Simulation summary

When Ga4SrS7 in Pmn21 (absolute temperature 600 K) is calculated with r2SCAN meta-GGA, the median mean free path (MFP) of heat-conducting phonons is 9.3 nm, the κ-weighted median phonon speed is 1.7 km s⁻¹ and the median relaxation time of heat-carrying phonons is 4.3 ps. When valence-band holes in SnSr2F8 in C2/m is calculated with r2SCAN with spin–orbit coupling, the Seebeck coefficient α for a doping density of 1e+18/cm³ at 600 K is 779 μV/K, the Seebeck coefficient α for a doping density of 1e+19/cm³ at 600 K is 581 μV/K, the Seebeck coefficient α for a doping density of 1e+20/cm³ at 600 K is 382 μV/K and the Seebeck coefficient α for a doping density of 1e+21/cm³ at 600 K is 184 μV/K. We ran r2SCAN meta-GGA on SrB4O7 in Pmn21 and found that its index of refraction for a-polarized light is 1.739, its refractive index for light polarized along the b axis is 1.741 and its n (E ∥ c) is 1.743. In experiments on it, the refractive index is 1.734 (at 589 nm, least principal value) and the refractive index is 1.7377 (at 589 nm, greatest principal value). When HfTi3N4 in Cmmm is calculated with r2SCAN meta-GGA (remark: without LO-TO splitting), the ω_max(Γ) is 629 1/cm. When TaEuNaKO5 in P4/nmm (absolute temperature 300 K) is calculated with r2SCAN meta-GGA, the phonon frequency below which 50% of the heat is carried is 45 1/cm and the phonon frequency below which 90% of the heat is carried is 226 1/cm. We ran r2SCAN+rVV10 on Al2BaSe2S2 in Cccm and found that its average on-site force constant of Ba is 65 N/m, its average on-site force constant of Al is 196 N/m, its average on-site force constant of Se is 128 N/m and its average on-site force constant of S is 137 N/m. We ran r2SCAN with spin–orbit coupling on SnBeAsP in I212121 (remark: The undoped crystal's own electrons and holes change the coefficient by 10 μV/K or more up to 10¹⁸ per cm³ at 900 K, and the second set's often at heavier doping and lower temperature too. Those values hang on the gap, and on giving electrons and holes the same relaxation time. r2SCAN usually makes a gap too narrow. HSE06 gives these bands a gap of 1.33 eV) and found that its S_undoped(600 K) is -14 μV/K and its S_undoped(900 K) is 3 μV/K. When PtZrGe in F-43m is calculated with r2SCAN meta-GGA, the elastic modulus c11 is 225 GPa, the elastic modulus c12 is 124 GPa and the elastic modulus c44 is 80.4 GPa. When AgLuSe2 in P212121 is calculated with r2SCAN meta-GGA, the average on-site force constant of Ag is 38 N/m, the average on-site force constant of Lu is 107 N/m and the average on-site force constant of Se is 102 N/m. We ran r2SCAN meta-GGA on InNiLa3S7 in P63 and found that its S11 + S12 at 0 K is 12.2 1/TPa, its S13 at 0 K is -6.59 1/TPa and its S33 at 0 K is 20.2 1/TPa. We ran r2SCAN meta-GGA on CrNaSe2 in R-3m (absolute temperature 600 K) and found that its phonon frequency below which 50% of the heat is carried is 89 1/cm and its phonon frequency below which 90% of the heat is carried is 152 1/cm. We ran r2SCAN meta-GGA on Mg4P6N12Te in I-43m and found that its nearest-neighbour P–N distance is 1.63 angstrom, its nearest-neighbour Mg–N distance is 2.07 angstrom and its nearest-neighbour Mg–Te distance is 2.73 angstrom. We ran r2SCAN meta-GGA on AgGaSe2O8 in C2/m (remark: without LO-TO splitting) and found that its ω_max(Γ) is 960 1/cm. When NaCl-type rubidium iodide is calculated with r2SCAN+rVV10, the mean phonon frequency ⟨ω⟩ for Rb atoms is 69 1/cm and the mean phonon frequency ⟨ω⟩ for I atoms is 55 1/cm. We ran r2SCAN meta-GGA on LaAsP4 in P21/m and found that its computed bandgap is 0.27 eV. We ran r2SCAN+U on ZrU2K3O9 in P3m1 and found that its nearest-neighbour U–O distance is 2.07 angstrom, its nearest-neighbour Zr–O distance is 2.07 angstrom and its nearest-neighbour K–O distance is 2.96 angstrom.